Formula; Space group; Theory; Remark; Result
In2STe2; Imm2; WC; -; heat of formation -0.34 eV/atom
SrRh2Ge2 (strontium rhodium germanide); I4/mmm; SevenNet-0 (machine-learned potential); -; atomic volume 19.6 Å³ per atom
Ge3SbGaTe6; R3m; rVV10; -; calculated band-gap energy 0.00 eV
Mg2Mn2S3Se; R3m; r2SCAN+rVV10; not the ground state; maximum spin magnetic moment on a single atom 4.417 Bohr magnetons
Ba2ScAsS2O4; I4/mmm; SCAN; -; calculated band-gap energy 1.26 eV
CoCuNi2 intermetallic; P2/m; PBEsol; -; "enthalpy of mixing ΔH_mix from the R-3m end members CoNi3 and CoCu3 36.35 meV per atom; Poisson's ratio (Voigt–Reuss–Hill average) 0.309; speed of sound (longitudinal, polycrystalline) 6.040 km/s; vt (polycrystal) 3.176 km/s; elastic Debye temperature θD 481.4 K"
ScHfSn intermetallic; P4/nmm; HSE06; -; lowest zone-centre optic mode frequency (negative when imaginary) 90.79 cm⁻¹
Sr2Cu intermetallic; Pnnm; vdW-DF-C09; -; atomic volume 37.2 Å³ per atom